formula & space group & case & method & volume [Å³/atom] \\
\hline
FeMnNi6 & P4/mmm & +1% uniaxial deformation along [001] & SevenNet-0 (machine-learned potential) & 11 \\
AlAsGaN & Pmm2 & - & DFT (PBEsol) & 16 \\